Within PBE, the TiC-gated stack (high-k: 1.8 nm HfO2, IL: 0.74 nm SiO2) with 1 N in the O plane is found to have an ideal work of separation of 4.79 J/m2.